With r²SCAN, we obtain for La6Pt3Te (space group P2_1/m) a calculated electronic band gap of 0.00 eV.